Q: What does r²SCAN give for the Si 2p XPS peak of hexagonal Pd2Si (reference: silicon, in space group 227)?
A: The binding energy from the Fermi level is 99.57 eV, the binding energy shift is 0.78 eV, the initial state part of the shift is 1.13 eV and the screening part of the shift is -0.35 eV.

Task: estimate the r2SCAN+rVV10 result for CrP2Se6 (R3).
Answer: mean phonon frequency (Cr) 204 cm-1, mean phonon frequency (P) 355 cm-1 and mean phonon frequency (Se) 131 cm-1

Task: estimate the r²SCAN result for MgCdSe2 (P3m1).
Answer: rms displacement along one axis (Mg, 0 K) 6.1 pm, rms displacement along one axis (Mg, 300 K) 13.0 pm, rms displacement along one axis (Se, 0 K) 4.7 pm, rms displacement along one axis (Se, 300 K) 12.5 pm, rms displacement along one axis (Cd, 0 K) 4.8 pm and rms displacement along one axis (Cd, 300 K) 14.6 pm

Task: estimate the r²SCAN result for Mg4Te3S (Pmn21).
Answer: powder d 2.93 pm/V, largest d with pump and harmonic polarised alike 4.15 pm/V and Miller ratio 0.055 pm/V

Task: estimate the r²SCAN result for Ga2Se2S (Cc) (remark: signs depend on the cell's orientation).
Answer: electrons' part of the Pockels coefficient (r33) 3.73 pm/V, electrons' part of the Pockels coefficient (r13) -1.29 pm/V, electrons' part of the Pockels coefficient (r51) -1.22 pm/V, electrons' part of the Pockels coefficient (r23) -1.00 pm/V, electrons' part of the Pockels coefficient (r42) -0.96 pm/V and electrons' part of the Pockels coefficient (r11) 0.20 pm/V

Task: estimate the r²SCAN result for URuGa (P-62m).
Answer: mean phonon frequency (U) 85 cm-1, mean phonon frequency (Ru) 113 cm-1 and mean phonon frequency (Ga) 166 cm-1

Q: What does r2SCAN+rVV10 and r2SCAN give for BiInTe3 (P21/m)?
A: The strongest infrared line is 80 cm-1, the strongest infrared line's intensity is 349 km/mol, the total infrared intensity is 990 km/mol and the highest polar longitudinal frequency is 203 cm-1.

Q: What does r²SCAN give for α-Dy2S3?
A: The nearest neighbours (Dy–S) is 2.72 Å.